DFT results

We ran r2SCAN on MnCs3H6 [Fm-3m, cubic] and found that its real part ε<sub>1</sub> of the complex permittivity for 633 nm light is 2.7 and its imaginary relative permittivity (2nk) at 633 nm is 0.37.
When Pd<sub>9</sub>In<sub>2</sub>Sb [P4/mmm] is calculated with r2SCAN, the real part ε<sub>1</sub> of the complex permittivity for 633 nm light is -9.0 and the imaginary relative permittivity (2nk) at 633 nm is 28.